[PET-OMat-S (machine-learned potential)] SrAlZn2Si2 (space group P-3m1) (remark: without LO-TO splitting): highest phonon wavenumber at q = 0 (without LO–TO splitting) = 240 cm-1
[PBEsol] AsBi₂Cs₄PSr₄ (space group I4mm) (remark: doubtful): ε∞ (isotropic average) = 6.747, zero-frequency electronic refractive index (directional average) = 2.598
[HSE06] NaMgAu2In2 (space group P-3m1): elastic stiffness c33 = 54.55 GPa, elastic stiffness c44 = 16.45 GPa, VRH Poisson's ratio = 0.330, aggregate compressional wave velocity VP = 3.040 km/s, transverse sound velocity vt of the polycrystalline aggregate = 1.532 km/s, θD from the mean sound velocity = 185.4 K
[DD-r2SCANH] GeSe₆SiZn₂ (space group R3), +1.5% uniaxial strain along [0001], other dimensions held: theoretical band gap = 1.1 eV
[rVV10] Se₃SnTeZr (space group P3m1), on the lattice of ZrTiSe3Te (remark: without LO-TO splitting): highest phonon wavenumber at q = 0 (without LO–TO splitting) = 252 cm-1
[PET-OMat-S (machine-learned potential)] HfMoSi2C4 (space group P3m1): polycrystalline shear modulus in the Voigt-Reuss-Hill approximation = 62.80 GPa, Hill Young's modulus EH = 169.2 GPa, elastic stiffness c11 = 305.9 GPa, elastic stiffness c12 = 103.7 GPa, elastic stiffness c13 = 115.7 GPa, elastic stiffness c33 = 383.8 GPa
[PBEsol] LaLuCu2O2Se2 (space group P4mm), -2.4% uniaxial strain along [100]: E_strained − E_unstrained = 4.322 meV atom⁻¹, applied uniaxial stress (σ > 0 for tension) = -3.505 GPa
[SevenNet-0 (machine-learned potential)] CdMg₂Se₄Zn (space group P4̄2m): elastic stiffness c44 = 24.34 GPa, VRH Poisson's ratio = 0.342, aggregate compressional wave velocity VP = 4.082 km/s, transverse sound velocity vt of the polycrystalline aggregate = 2.001 km/s, θD from the mean sound velocity = 223.6 K
[HSE06] F₈Pb₂Sn (space group C2/m): mean atomic volume = 17 Å³ per atom
[Hartree-Fock] AsNbPTa (space group Pc), +1% biaxial strain in the (010) plane: E_strained − E_unstrained = 4.474 meV atom⁻¹, mean in-plane normal stress in the tension-positive convention = 4.117 GPa
[r²SCAN] P₃SiZr₂ (space group P4̄m2): c-axis resistivity scaling figure of merit (ρ0λ) = 74.89 10⁻¹⁶ Ω m²
[PBEsol] ClCsO₆Pd (space group P312) (remark: doubtful: two programs disagree under PBEsol): me* = 1.96 mₑ
[PBEsol] MgZnSe2 (space group R-3m), +2% biaxial strain in the (0001) plane, other dimensions held: mean distance to the closest neighbouring atom = 2.701 Å, shortest Mg nearest-neighbour distance = 2.758 Å, first-shell Mg bond distance (max.) = 2.758 Å
[PBEsol] GeHf₂ (space group I4/mcm), +3% shear strain between [001] and [110] (remark: without LO-TO splitting): highest phonon wavenumber at q = 0 (without LO–TO splitting) = 260 cm-1
[evGW0@r2SCAN] calcium metavanadate (CaV₂O₆) (space group C2/m): theoretical smallest direct gap = 5.811 eV
[r²SCAN] pyrite-type magnesium peroxide, +1.5% uniaxial strain along [001]: lowest q = 0 optical phonon frequency ν_opt (minus sign if imaginary) = 223.4 cm-1